r2SCAN on r2SCAN+rVV10 geometries run on α-cristobalite SiO2(101) with 4.9 single silanols per nm², surface O atom (bonded to H and Si, and to Sr of the adsorbate; 0.1 Å above the adsorbate-free surface's top heavy atom; one of 2 alike) beside reacted Sr(C5Me5)2 (split into C10H15Sr (on O) and C10H16 (with H from the slab, with no bond to the surface)), coverage 0.61 per nm² (remark: other products may be lower) finished: Bader atomic charge q(O) in the electronic ground state = -1.49 e, final-state Bader charge of O, including the core-hole charge = -0.86 e, range (max − min) of O 1s shifts over like atoms in the initial-state approximation = 0.06 eV
r2SCAN ΔSCF on r2SCAN+rVV10 geometries run on hydroxylated m-HfO₂(001) slab with 7.6 bridge-bonded OH per nm² of surface, C atom (in C5H7O2; bonded to 3 H and C; one of 2 alike) of reacted acetylacetone (enol) (split into C5H7O2 (on Hf) and H (on O)), at a coverage of 0.95/nm² (remark: not checked against measurements; other products may be lower) finished: C 1s core-level shift relative to C bonded to 3 H and C in gas-phase Hacac, averaged over 2 such atoms = -1.18 eV, initial-state part of the C 1s shift (relative to C bonded to 3 H and C in gaseous Hacac, a mean over 2 such atoms) = 0.01 eV, final-state (screening) part of the C 1s shift (relative to C bonded to 3 H and C in gaseous Hacac, a mean over 2 such atoms) = -1.19 eV